First-principles data

At the r2SCAN level, Eu2GaO3F [P4/nmm] shows a V/N of 14 Å3/atom.